Simulation summary

Task: estimate the GGA-PBE result for GeSi3O8 (C2).
Answer: unit cell dimension a 7.185 Å, length of lattice vector b 7.177 Å, lattice constant c 7.083 Å, density 2.590 g/cc, average nearest-neighbor distance 1.650 Å and conventional unit-cell parameter β 90.30 deg

Q: What does rev-vdW-DF2 give for SnS (Cmce)?
A: The CBM effective mass is 0.29 mₑ.
Experiment gives SnS (Pnma) an electron mass of 0.45 m_e (density-of-states, approximate).